Simulation summary

- AlGa3PSb3 (No. 160): SevenNet-l3i5 (machine-learned potential) enthalpy of formation -0.18 eV/atom
- Hg3Sn3Se2Te4 (No. 12), ordered C2/m structure with 50% unlike-atom pairs: vdW-DF-C09 (remark: doubtful: it includes the strain energy of another functional's geometry) enthalpy of formation -0.26 eV/atom
- Pt3PdGeSi3 (No. 160): HSE06 (remark: doubtful: it includes the strain energy of another functional's geometry) enthalpy of formation -0.57 eV/atom
- CuPd3Pt2 (No. 123): PET-OMat-S (machine-learned potential) enthalpy of formation -0.07 eV/atom
- Ga2Rh2La (No. 129): PBEsol enthalpy of formation -0.80 eV/atom
- SbSO (No. 139): HSE06 (remark: doubtful: it includes the strain energy of another functional's geometry) enthalpy of formation -0.63 eV/atom
- AlPd3AuNi (No. 187): LAK (remark: doubtful: it includes the strain energy of another functional's geometry) enthalpy of formation -0.15 eV/atom
- Hf3Ti2Se9Te (P3m1): r2SCAN+D3(BJ) enthalpy of formation -1.41 eV/atom
- InCs2Cl5 (No. 123): HSE06 enthalpy of formation -1.75 eV/atom
- AuPdTaMg (No. 99): SCAN+rVV10 enthalpy of formation -0.46 eV/atom
- ScSr2O3F (No. 129): PBEsol enthalpy of formation -3.34 eV/atom
- SnCs2F2Br2Cl2 (No. 69): PET-MAD-S 1.6 (machine-learned potential) enthalpy of formation -2.09 eV/atom
- CdI2-type SiS2 (No. 164): LDA enthalpy of formation -0.75 eV/atom; vs measured: SiS2 (Ibam): formation enthalpy -250.6 kJ/mol (298 K)
- inverse Heusler CoMn2Si (No. 216): MACE-MPA-0 (machine-learned potential) enthalpy of formation -0.40 eV/atom
- Y4SbTe3 (No. 65): r²SCAN enthalpy of formation -1.54 eV/atom
- Mg6Si2NF (No. 225): PET-MAD-S 1.6 (machine-learned potential) enthalpy of formation -0.77 eV/atom